DFT results

According to DFT (PBEsol), Ni5Ti3 (Cmmm) has a formation energy of -0.38 eV per atom. At the r2SCAN meta-GGA level, RuCo5Mo2 (Amm2) shows a calculated band gap of 0.00 eV. According to DFT (PBEsol), CuAg2SbSe4 (Amm2) has a density of states within about 0.4 eV of the Fermi level of 0.522 states/eV per atom and an energy relative to the I-42m order of 20.58 meV/atom. According to PBEsol+D3(BJ), AuGaSe2 (P-4m2) has a lowest optical phonon at the zone centre (negative if imaginary) of -32.72 cm⁻¹. According to r2SCAN+rVV10, SnCd3STe3 (P3m1) (remark: doubtful: the gap is so narrow that the bands may be crossed or inverted) has a calculated band gap of 0.09 eV. According to DFT-LDA, CSe2 (Pa-3) (under 0.5 GPa pressure) has a volume of 24.8 Å³ per atom. At the SCAN level, IrBa (R-3m) shows a density of states within about 0.2 eV of the Fermi level of 1.288 states/eV per atom and a mean Fermi velocity of 2.790 10⁵ m/s. According to DFT (PBEsol), BaGe4O9 (P321) (-1.6% biaxial strain in the (11-20) plane) (remark: doubtful: the cell isn't fully relaxed; without LO-TO splitting) has a highest zone-center phonon of 886 cm⁻¹.